Calculated properties

Formula & Space group & System & Method & Remark & Surface energy σ [J/m2] \\
\hline
TiV2Ru & F-43m & (110) surface, 4.2 Å film & r²SCAN+SOC & - & 2.53 \\
Si2C & I41/amd & (110) surface, 8.0 Å film & HSE03 & doubtful: it includes the strain energy of another functional's geometry & 2.06 \\
Ba$_5$Sr$_4$(1 0 0) surface & I4/mmm & 7.2 Å thick & vdW-DF-cx & doubtful: it includes the strain energy of another functional's geometry & 0.70 \\
Pt3Cu & R-3m & (11-20) surface, 8.2 Å film & r²SCAN & - & 2.20 \\